| Compound | Theory | Remark | Result |
|---|---|---|---|
| one cadmium atom on an unsupported 1T-phase PtS2 monolayer with one sulfur vacancy on the upper side | RPBE on r²SCAN+rVV10 geometries | not checked against measurements; assumes that the spin changes freely | Ea for penetration of the sheet from above, from the landing site 2.02 eV; crossing barrier from the lower face to the upper face, with the landed adatom as initial state 1.86 eV |
| one Pb atom on free-standing monolayer h-BN with a 21.8° tilt boundary of pentagons and heptagons, with N-N bonds | rev-vdW-DF2 on r²SCAN+rVV10 geometries | not checked against measurements | Ea for penetration of the sheet from above, from the landing site 5.15 eV; crossing barrier from the lower face to the upper face, with the landed adatom as initial state 5.16 eV |
| one S atom on free-standing monolayer h-BN with a six-atom hole (one ring) | r²SCAN+rVV10 | r2SCAN+rVV10 missed the one such barrier measured; the atom falls into the opening, which then holds it; leaving the opening costs more | energy barrier from its landing spot through the sheet to the opposite side 0.00 eV |
| free-standing graphene with a Stone-Wales defect and one N atom | RPBE-D3(0) on r²SCAN+rVV10 geometries | r2SCAN+rVV10 missed the one such barrier measured; bonds of the sheet break open; a trap on the path costs more to leave; only between two bound sites, not for getting free; leaving the opening costs more; partly strain, at r2SCAN+rVV10's lattice constant | energy barrier from its landing spot through the sheet to the opposite side 1.47 eV |
| one H atom on free-standing graphene with a divacancy whose 4 rim atoms are replaced by N and O in turn | r²SCAN+rVV10 | r2SCAN+rVV10 missed the one such barrier measured; the atom falls into the opening, which then holds it; a hop in from further out wasn't calculated; leaving the opening costs more | energy barrier from its landing spot through the sheet to the opposite side 0.00 eV |
| one S atom on free-standing graphene with a single C vacancy whose 3 rim atoms are replaced by N | r²SCAN+rVV10 | r2SCAN+rVV10 missed the one such barrier measured; bonds of the sheet break open; the atom probably desorbs more easily than it passes | energy barrier from its landing spot through the sheet to the opposite side 3.05 eV |
| one Ca atom on free-standing monolayer 1H-MoSe2 with two neighbouring empty Se columns | rev-vdW-DF2 on r²SCAN+rVV10 geometries | not checked against measurements; assumes that the spin changes freely; leaving the opening costs more | trans-sheet penetration energy barrier measured from the as-landed position 1.41 eV |
| Re adatom on a free-standing InSe monolayer containing a single top-layer Se vacancy | rev-vdW-DF2 on r²SCAN+rVV10 geometries | not checked against measurements; a trap on the path costs more to leave; from below, a trap on the path costs more to leave; assumes that the spin changes freely; leaving the opening costs more | Ea for penetration of the sheet from above, from the landing site 0.60 eV; crossing barrier from the lower face to the upper face, with the landed adatom as initial state 0.84 eV |
| single oxygen atom on a pristine suspended single-layer 1H-WSe2 membrane | r²SCAN+rVV10 | r2SCAN+rVV10 missed the one such barrier measured; a lower site may be missing; a trap on the path costs more to leave; the highest hop lies on one face, not in the crossing | energy barrier from its landing spot through the sheet to the opposite side 1.62 eV |
| one Y atom on a free-standing 1H-MoSe2 sheet missing one complete MoSe_6 trigonal prism | HSE06+rVV10 on r²SCAN+rVV10 geometries | not checked against measurements; the empty opening is metastable; leaving the opening costs more; this method shows no barrier at that structure | trans-sheet penetration energy barrier measured from the as-landed position -0.05 eV |
| single V atom adsorbed on a free-standing 1H-MoS2 monolayer containing one substitutional Re at one Mo site | rev-vdW-DF2 on r²SCAN+rVV10 geometries | not checked against measurements; a trap on the path costs more to leave; assumes that the spin changes freely | trans-sheet penetration energy barrier measured from the as-landed position 0.80 eV |
| one Cu atom on free-standing monolayer 1T-PtSe2 with one Pt vacancy | rev-vdW-DF2 on r²SCAN+rVV10 geometries | not checked against measurements; may not be converged; a trap on the path costs more to leave; from below, a trap on the path costs more to leave; leaving the opening costs more | crossing barrier from the lower face to the upper face, with the landed adatom as initial state 1.04 eV |
| one In atom on free-standing monolayer 1H-MoS2 with one S vacancy in the upper face, at 6% biaxial tension | r²SCAN+rVV10 | not checked against measurements; assumes that the spin changes freely | Ea for penetration of the sheet from above, from the landing site 3.31 eV; crossing barrier from the lower face to the upper face, with the landed adatom as initial state 3.00 eV |
| single chlorine atom on a pristine suspended single-layer 1H-WSe2 membrane | RPBE-D3(0) on r²SCAN+rVV10 geometries | r2SCAN+rVV10 missed the one such barrier measured; bonds of the sheet break open; new bonds form within the sheet; the atom probably desorbs more easily than it passes; partly strain, at r2SCAN+rVV10's lattice constant | energy barrier from its landing spot through the sheet to the opposite side 7.02 eV |